| formula | system | method | remark | result |
|---|---|---|---|---|
| Si3N4 on the polar faces of Al0.25Ga0.75N | interstitial H (charge +1; 5.1 Å into the Al0.25Ga0.75N from the interface at the N face (000-1) of Al0.25Ga0.75N; nearest its centre are H at 0.0 Å, N at 1.0 Å and Al at 2.0 Å) in a stack | PBEsol on HSE06 geometries | atoms' shifts narrowly missed their lab check; one small model of the interface | defect-induced initial-state N 1s core-level shift for one atom 1.0 Å from the defect center 0.94 eV; defect-induced initial-state Al 2p core-level shift for one atom 2.0 Å from the defect center 0.42 eV; defect-induced initial-state Ga 2p core-level shift for one atom 2.3 Å from the defect center 0.35 eV; defect-induced initial-state N 1s core-level shift for one atom 2.4 Å from the defect center 0.50 eV; defect-induced initial-state Al 2p core-level shift for one atom 2.4 Å from the defect center 0.32 eV; defect-induced initial-state Ga 2p core-level shift for one atom 2.5 Å from the defect center 0.36 eV |
| Si3N4/GaN (polar faces) | N vacancy (charge 0; spin moment 1 μB; 3.4 Å into the amorphous Si3N4 from the interface at the Ga face (0001) of GaN; nearest its centre are Si at 1.5 Å, Si at 1.7 Å and Si at 1.8 Å) in a stack | PBEsol on HSE06 geometries | atoms' shifts narrowly missed their lab check; one small model of the interface | defect-induced N 1s core-level binding energy shift (initial-state approximation, single atom at 2.8 Å from the defect centre, higher-valued of 2 groups there) 0.13 eV; defect-induced initial-state N 1s core-level shift for one atom 2.9 Å from the defect center 0.15 eV; initial-state ΔBE(N 1s) due to the defect (single atom, lower ΔBE of 2 site types 3.2 Å from defect center) -0.15 eV; defect-induced N 1s core-level binding energy shift (initial-state approximation, single atom at 3.2 Å from the defect centre, higher-valued of 2 groups there) 0.14 eV; defect-induced initial-state Si 2p core-level shift for one atom 3.3 Å from the defect center 0.08 eV; defect-induced initial-state Si 2p core-level shift for one atom 3.4 Å from the defect center -0.04 eV |
| TiN(001)/m-HfO2(010)/TiN(001) stack with 3.7 extra O atoms per nm² | N on O's site (2.1 Å into the monoclinic HfO2(010) from the electrode's outer plane; nearest its centre are N at 0.0 Å, Ti at 1.8 Å and Hf at 2.2 Å) in a stack | PBEsol on r2SCAN geometries | atoms' shifts narrowly missed their lab check; one small model of the interface | initial-state ΔBE(N 1s) due to the defect (single atom, lower ΔBE of 2 site types 3.1 Å from defect center) -0.07 eV; defect-induced N 1s core-level binding energy shift (initial-state approximation, single atom at 3.1 Å from the defect centre, higher-valued of 2 groups there) 0.02 eV; defect-induced initial-state O 1s core-level shift for one atom 3.2 Å from the defect center 0.00 eV; defect-induced initial-state Ti 2p core-level shift for one atom 3.4 Å from the defect center 0.04 eV |
| SiO2/Si3N4 | Si dangling bond (backed by two N and one O) with added O (charge 0; spin moment 1 μB; at the interface; nearest its centre are O at 0.8 Å, Si at 0.8 Å and N at 2.1 Å) in a stack | PBEsol on HSE06 geometries | atoms' shifts narrowly missed their lab check; one small model of the interface; a lower structure may be missing | defect-induced initial-state N 1s core-level shift for one atom 3.4 Å from the defect center 0.03 eV; defect-induced initial-state O 1s core-level shift for one atom 3.5 Å from the defect center -0.30 eV; defect-induced initial-state Si 2p core-level shift for one atom 3.8 Å from the defect center -0.03 eV; defect-induced initial-state N 1s core-level shift for one atom 4.2 Å from the defect center 0.02 eV; defect-induced initial-state O 1s core-level shift for one atom 4.3 Å from the defect center -0.21 eV |